Computed values

Task: estimate the PBE+D3(BJ) result for Mo2SSe2Te (space group P3m1) (P3m1 order with 27% unlike pairs).
Answer: energy per atom referenced to the P3m1-ordered phase with 31% unlike pairs -2.273 meV/atom